DFT (r2SCAN) gives the bismuth gallium oxide BiGaO₃ (Pcca, no. 54) a net spin moment of 0.0 μB per atom.

DFT (r2SCAN) gives intermetallic Ti₂NbPd (P4/mmm, no. 123) a calculated density of 7.47 g cm⁻³, a decomposition energy (negative if stable) of 16 meV per atom, a cohesion energy of 5.30 eV atom⁻¹ and a density of states at the Fermi level of 0.78 per eV per atom.